Calculated properties

We ran rev-vdW-DF2 on LiAsO₂ (lithium metaarsenite) (P4/nmm) (remark: doubtful) and found that its reciprocal of the direction-averaged inverse hole effective mass is 0.326 m0.